formula & symmetry & case & theory & electron work function [eV] \\
\hline
orthorhombic SrPd$_{5}$Sn$_{3}$(010) surface & #63 & - & RPBE & 3.78 \\
TiVIr2 & Cmcm & (201) surface & r²SCAN & 3.92 \\